DFT results

zinc blende Ge0.5Si0.5 [F-43m], zinc atom occupying a silicon lattice site (ZnSi), ordered host, 1×10²⁰ defects per cm³ in charge state -2, excluding free-carrier scattering
functional: r²SCAN + T-matrix and Boltzmann transport
remark: this method missed its lab check on dopants that give free carriers; the real, disordered material conducts heat much less well
average phonon-defect relaxation rate 1/τ at 0.5 THz, force-constant change only: 0.0081 ns⁻¹
average phonon-defect relaxation rate 1/τ at 1 THz, force-constant change only: 0.13 ns⁻¹
average phonon-defect relaxation rate 1/τ at 1.5 THz, force-constant change only: 0.81 ns⁻¹
average phonon-defect relaxation rate 1/τ at 2 THz, force-constant change only: 4.3 ns⁻¹
average phonon-defect relaxation rate 1/τ at 3 THz, force-constant change only: 74 ns⁻¹
average phonon-defect relaxation rate 1/τ at 4 THz, force-constant change only: 41 ns⁻¹